Calculated properties

Cs1 Ga1 H4 (F-43m) was studied in GAM, where its atomic volume equals 22 Å³ per atom.
Within DFT-r2SCAN, Pb3 Se1 Te2 (P-3m1) (remark: without LO-TO splitting) is found to have a top zone-centre optical mode of 131 cm^-1.
Within r2SCAN+rVV10, YCuSi (P4/nmm) is found to have a D(E) averaged from about 0.2 eV below to about 0.2 eV above EF of 0.333 states/eV per atom.
Within EAM (force field), Mo1 Ta3 (Cmmm) is found to have an atomic volume of 17 Å³ per atom.
rock-salt BaO (Fm-3m) ([001]–[110] shear strain: +3%) was studied in DD-PBE0 (remark: doubtful: differences from other cells or methods may come from unequal k-meshes, smearings or other settings), where its theoretical min. direct gap equals 3.934 eV. In the lab, unstrained BaO (NaCl type, Fm-3m) shows a smallest direct gap of 3.98 eV (single crystal, 2 K, direct gap at X point).
Within PET-MAD-S 1.6 (machine-learned potential), Al7 As3 P3 Sb1 (R3m) is found to have an E_f of -0.6 eV atom⁻¹.
Within PET-MAD-S 1.6 (machine-learned potential), Cl5 Fr2 O1 W1 (I4mm) ((001) plane strained biaxially by +3%) is found to have a lowest optical phonon frequency at Γ (imaginary shown as negative) of -37.55 cm^-1.
Al1 B1 P2 (R3m) (at a pressure of 1.5 GPa) was studied in optB88-vdW, where its atomic volume equals 16 Å³ per atom.
Ge2 Ru3 Sc3 Si1 (P-62m) was studied in DFT-r2SCAN, where its room-temperature resistivity equals 83 μΩ-cm.
O4 V1 Zr1 (Pc) was studied in DFT-HSE06, where its theoretical E_gap equals 2.5 eV.
chalcopyrite CuBSe2 (+3% uniaxial deformation along [110]) was studied in DFT-PBEsol (remark: without LO-TO splitting), where its top zone-centre optical mode equals 587 cm^-1.
Within HSE12s, Hf1 Mg1 Pt1 Zn1 (F-43m) ((001) plane strained biaxially by +1.5%) is found to have a lowest optical phonon frequency at Γ (imaginary shown as negative) of 88.15 cm^-1.
In1 Pt2 Sc1 (P6_3/mmc) was studied in PET-OMat-S (machine-learned potential) (remark: without LO-TO splitting), where its top zone-centre optical mode equals 214 cm^-1.
Cu2 Sn2 Sr1 (C2/m) (+2% uniaxial deformation along [001]) was studied in DFT-r2SCAN, where its atomic volume equals 23 Å³ per atom.
Al1 Ca3 Ga2 Nb1 O14 Si2 (C2) was studied in DFT-r2SCAN, where its atomic volume equals 12 Å³ per atom.
Bi3 Br2 I1 Sr6 (C2/m) was studied in optB88-vdW, where its theoretical min. direct gap equals 0.531 eV.